Crystal, Symmetry, Method, ωp [eV], RMS Fermi velocity [×10⁵ m/s], ρλ [×10⁻¹⁶ Ω m²], Minimum plasma frequency [eV], Maximum Drude plasma frequency [eV], Product of bulk resistivity and mean free path (ρ0λ) along the optimal axis [×10⁻¹⁶ Ω m²]
orthorhombic CrGeOS, Amm2, r2SCAN+rVV10, 4.45, 7.73, 22.4, 0.59, 5.73, 14.7
Ti2NiGa2, P4/mbm, DFT (r2SCAN), 2.12, 2.31, 27.0, 1.87, 2.56, 20.0
Hf2Ni4AlSi3, P-4m2, DFT (r2SCAN), 4.53, 4.76, 12.3, 4.51, 4.58, 12.0
tetragonal YPd2GaSi, P4/nmm, DFT (r2SCAN), 5.05, 5.87, 11.9, 3.91, 5.53, 9.77
monoclinic Ti2Ta2C3, C2/m, DFT (r2SCAN), 2.87, 3.69, 24.2, 2.66, 3.16, 21.4
YMgSi3, Cmcm, DFT (r2SCAN), 4.46, 6.12, 16.4, 4.05, 4.83, 14.4
monoclinic Pt8Cu2Al, C2/m, DFT (r2SCAN), 3.22, 2.90, 16.2, 3.10, 3.28, 13.7
monoclinic NiCoMnS3, P2_1/m, r2SCAN+rVV10, 1.56, 2.43, 51.9, 0.27, 1.99, 32.4